First-principles data

At the r2SCAN meta-GGA level, V3CAs (space group Cmcm) shows a compression modulus of 201 GPa.